DFT (LDA) predicts that tetragonal Ca3STe2 (I4/mmm, #139) has an average volume per atom of 27.5 Å³/atom.
HSE12 predicts that hexagonal AlSc3C (P63/mmc, #194) has an average volume per atom of 18.8 Å³/atom.